Crystal	Symmetry	Theory	Maximum phonon frequency ω_max at the Gamma point (no NAC) [cm^-1]
Cu1 Ni3 O6	Cmmm	DFT-r2SCAN	779